Simulation summary

DFT (PBEsol) gives neutral V_{Sb} in ordered GaAs₀.₆Sb₀.₄ [I-4m2] (30-atom cell, chemical potentials of the pure elements) an energy of formation of 2.6 eV. HSEsol+SOC gives the HfPtCuIn (110) surface [F-43m] (film thickness 4.6 Å) a calculated VBM–CBM gap of 0.0 eV. DFT (PBEsol) gives neutral V_{N} (site 4 of 4) in HfZr₆N₇ [C2/m] (calculated in a cell of 28 atoms) a density of states N(E) averaged over approximately EF ± 0.4 eV of 0.328 states/eV per atom. r2SCAN+D3(BJ)-ATM gives the (010) surface of CuCdAlS3 [Cm] (5.7 Å film) (remark: doubtful: it includes the strain energy of another functional's geometry) an E_surf of 0.7 J m-2. vdW-DF-cx gives a (110) film of TiRuRhZn (about 8 Å thick, with Pd for the outermost Rh) a work function Φ of 4.2 eV. hybrid DFT (HSE06) predicts that the (100) surface of BeAg2SnSe4 [I-4] (5.9 Å film) has an EA of 5.3 eV. PET-OMat-S (machine-learned potential) predicts that Ta₂RuPt [C2/m] has a formation enthalpy of -0.4 eV/atom. r2SCAN+SOC gives A15 V₃Co a density of states N(E) averaged over approximately EF ± 0.4 eV of 0.935 states/eV per atom. HSE06+D3 gives an isolated sheet of CoAsO₄ [C2/m] (layer number N = 1) a cleavage energy Ecl of 0.3 J m-2. DFT (r2SCAN) predicts that a neutral Na vacancy in NaAu3ZrTe4 [P-43m] (36-atom cell) has an average displacement of first-nearest-neighbor atoms away from the defect site of -0.170 angstrom and a maximum atomic displacement in the host lattice of 0.170 angstrom. hybrid DFT (HSE06) predicts that the LaO₃ (001) surface [Cmcm] (film thickness 10.4 Å) (remark: doubtful: it includes the strain energy of another functional's geometry) has an E_surf of 0.6 J m-2. DFT (PBEsol) predicts that Pd_{Ni} (site 2 of 2) in Ni₆InSn [P-6m2] (1 of 18 replaced) has a substitution energy of -0.2 eV.